Computed values

tantalum tin platinum selenide TaSnPt2Se8 in Pm, neutral selenium-site vacancy (V_{Se}) (site 5 of 8), 24-atom cell / HSE06+D3(BJ) / DOS near E_F (about ±0.4 eV) 0.171 states/eV per atom
BaLaAu4 in I-4m2 / DFT-HSE06 / DOS near E_F (about ±0.4 eV) 0.436 states/eV per atom
SrNb6Sn6 intermetallic in P6/mmm, neutral antisite niobium on the tin sublattice (Nb_{Sn}) (site 3 of 3), 26-atom cell / r2SCAN-L / DOS near E_F (about ±0.4 eV) 0.625 states/eV per atom
Ta5C2N3 in Cm, neutral Ta vacancy (site 1 of 5), 30-atom cell / rev-vdW-DF2 / DOS near E_F (about ±0.4 eV) 0.423 states/eV per atom
La2PTe in R3m / DFT-r2SCAN / DOS near E_F (about ±0.4 eV) 0.498 states/eV per atom
ZnCuAl4O8 in F-43m / r2SCAN+SOC / DOS near E_F (about ±0.4 eV) 0.222 states/eV per atom / largest local spin magnetic moment μ_spin 0.645 μ_B / largest orbital moment magnitude on any atom 0.152 μ_B
Y2Pt3CuGe4 in P-4m2, neutral Y-on-Pt antisite (5-fold site), 30-atom cell / optB88-vdW / DOS near E_F (about ±0.4 eV) 0.404 states/eV per atom
Hf6InPb intermetallic in P-6m2 / DFT-HSE06 / DOS near E_F (about ±0.4 eV) 0.486 states/eV per atom
GeHf2Sb in P6_3/mmc, tin dopant on a germanium site (Sn_{Ge}), 1 in 8 / HISS / DOS near E_F (about ±0.4 eV) 0.362 states/eV per atom
Sr2Zn7In intermetallic in P-4m2, neutral strontium-site vacancy (V_{Sr}), 30-atom cell / DFT-PBEsol / DOS near E_F (about ±0.4 eV) 0.483 states/eV per atom
CN3Nb2Ti2 in P4mm, sulfur dopant on a nitrogen site (S_{N}) (site 3 of 3), 1 in 12 / DFT-r2SCAN / DOS near E_F (about ±0.4 eV) 0.413 states/eV per atom
Ba2AgZn3In4 intermetallic in P-4m2, neutral antisite indium on the zinc sublattice (In_{Zn}) (5-fold site), 30-atom cell / DFT-HSE06 / DOS near E_F (about ±0.4 eV) 0.443 states/eV per atom
Mg3Sc3Rh2 intermetallic in P-62m, neutral antisite scandium on the magnesium sublattice (Sc_{Mg}), 24-atom cell / DFT-HSE06 / DOS near E_F (about ±0.4 eV) 0.557 states/eV per atom
hexagonal Sb2Te, scandium dopant on an antimony site (Sc_{Sb}) (site 1 of 3), 1 in 24 / r2SCAN+D3(BJ) (remark: doubtful) / DOS near E_F (about ±0.4 eV) 0.235 states/eV per atom
vanadium gallium oxide VGa2O4 in Imma, neutral oxygen-site vacancy (v_{O}) (next to 2 Ga and 2 V), 28-atom cell / DFT-HSE06 / DOS near E_F (about ±0.4 eV) 0.009 states/eV per atom / total magnetization of the cell 0.000 μ_B / largest local spin magnetic moment μ_spin 2.307 μ_B
Ge3Si3Sn4 in Cm, neutral tin-site vacancy (V_{Sn}) (next to 4 Ge), 30-atom cell / DFT-PBEsol / DOS near E_F (about ±0.4 eV) 0.241 states/eV per atom
magnesium copper silicide Mg7CuSi4 in P-1, close pair / DFT-PBEsol / DOS near E_F (about ±0.4 eV) 0.277 states/eV per atom / pairwise interaction energy ΔE_int (positive = repulsive) -0.129 eV
strontium yttrium platinum phosphide SrYPt2P2 in P-3m1, selenium dopant on a phosphorus site (Se_{P}), 1 in 8 / DFT-PBEsol / DOS near E_F (about ±0.4 eV) 0.303 states/eV per atom
HfZrNi4 intermetallic in F-43m, neutral hafnium-site vacancy (V_{Hf}), 24-atom cell / MS-B86bl / DOS near E_F (about ±0.4 eV) 0.794 states/eV per atom
Ta2GaC MAX phase in P63/mmc, Li substituting for Ta, 1 in 16 / DFT-HSE06 / DOS near E_F (about ±0.4 eV) 0.256 states/eV per atom
Mo2P3 in C2/m / DFT (LDA) / DOS near E_F (about ±0.4 eV) 0.399 states/eV per atom
Co2Pd7Ni5 intermetallic in P3m1, silver dopant on a nickel site (Ag_{Ni}) (site 5 of 5), 6.67% Ag / r2SCAN+rVV10 / DOS near E_F (about ±0.4 eV) 1.025 states/eV per atom / DOS spin polarization near E_F -63.99 % / total magnetization of the cell 30.08 μ_B / largest local spin magnetic moment μ_spin 2.207 μ_B
TiCoNiZn intermetallic in I-4m2, iridium dopant on a cobalt site (Ir_{Co}), 1 in 8 / DFT-HSE06 / DOS near E_F (about ±0.4 eV) 0.321 states/eV per atom
TiAuIn2 intermetallic in P4/mmm / SOGGA / DOS near E_F (about ±0.4 eV) 0.555 states/eV per atom